DFT results

| Compound | Case | Theory | Remark | Dissociation energy at 0 K [eV] |
|---|---|---|---|---|
| gas-phase dissociation (SiMe2O)3⁺ → C5H15O3Si3 (SMILES C[Si]1O[Si](C)(C)O[Si](C)(C)O1) + CH3⁺ | parent molecule: hexamethylcyclotrisiloxane | ωB97M-V//ωB97X-D3(BJ) | not checked against measurements | 4.75 |
| unimolecular decomposition RuOBr4⁻ → O⁻ + RuBr4 in vacuum | - | ωB97M-V//ωB97X-D3(BJ) | not checked against measurements; unsure, as CCSD(T) disagrees | 6.08 |